DFT results

initially bare W(110), after adsorbing 7.1 H per nm², 0.85 nm² cell by r²SCAN+rVV10 -> mean net atomic charge (Bader) of added H with 3 W neighbours -0.49 e, mean H-W bond distance for added H coordinated to 3 W 1.993 Å
4-layer stack of H-MoTe2 in AbA CaC AbA BaB stacking, site letters run upward through the stack, cations lowercase and anions uppercase by rev-vdW-DF2 (remark: not checked against measurements) -> interlayer gap d between layers 1 and 2 from the bottom, measured between facing atomic planes 3.445 Å, interlayer gap d between layers 2 and 3 from the bottom, measured between facing atomic planes 3.447 Å, interlayer gap d between layers 3 and 4 from the bottom, measured between facing atomic planes 3.402 Å
Al(CH3CH(CH2)CH3)2(CH3CH(CH3)O) adsorbed on Al-terminated γ-TiAl(110) by r²SCAN+rVV10//rev-vdW-DF2 (remark: the same calculation in rev-vdW-DF2 missed its lab check on binding energies; some starts fell apart, so it may be short-lived; the slab's lower magnetic state isn't used) -> Gibbs adsorption energy within the harmonic approximation at 200 °C and 10 Pa -0.70 eV, Gibbs adsorption energy within the harmonic approximation at 300 °C and 10 Pa -0.38 eV, Gibbs adsorption energy within the harmonic approximation at 400 °C and 10 Pa -0.06 eV
MoP (molybdenum phosphide) in P-6m2, diffusion of interstitial hydrogen by r²SCAN+rVV10 on rescaled r²SCAN geometries (remark: not checked against measurements) -> diffusion barrier along [001] without ZPE correction 1.44 eV, migration energy Em along [001] including r2SCAN ZPE 1.35 eV